1. tetragonal Hf2PdGe2 (P4/mbm, No. 127), (100) slab, 6.5 Å film: r2SCAN meta-GGA DOS near E_F (about ±0.2 eV) 0.386 states/eV per atom
2. AlCu, (010) film, about 8 Å thick (on the ordered crystal's own axes), with Ti for the outermost Al: r2SCAN meta-GGA DOS near E_F (about ±0.2 eV) 0.764 states/eV per atom